Compound  System  Functional  Remark  Result
reaction Ru(CH2CHCHCH2)(PhEt)* → Ru(cyclo[C(CHCH3)CHCHCHCHCH])(CH2CHCHCH2)* + H* on Ru(10-11)  PhEt: ethylbenzene  r²SCAN+rVV10//rev-vdW-DF2  the same calculation in rev-vdW-DF2 missed its lab check; the barrier may be far too high, as the path may not begin at the reactant's lowest pose  activation energy (Ea) relative to the adsorbed reactant state 0.84 eV; Ea,app (from the gas-phase reactant) -4.84 eV
elementary step Mo(C6H6)(NH2)* → Mo(C6H6)* + NH2* on the Mo/N termination of β-Mo2N(001)  -  RPBE//rev-vdW-DF2  -  activation energy (Ea) relative to the adsorbed reactant state 0.72 eV
SiI3OCH(CH3)2(ads) → SiI2OCH(CH3)2(ads) + I(ads) on Si-terminated C54-phase TiSi2(111)  -  r²SCAN+rVV10//rev-vdW-DF2  the same calculation in rev-vdW-DF2 missed its lab check  activation energy (Ea) relative to the adsorbed reactant state 0.34 eV; Ea,app (from the gas-phase reactant) -0.46 eV
reaction Al(N(CH3)2)(EtCp)* → Al(N(CH3)2)* + (EtCp)* on Al/Ir-terminated IrAl(110)  -  rev-vdW-DF2  this method missed its lab check  activation energy (Ea) relative to the adsorbed reactant state 0.41 eV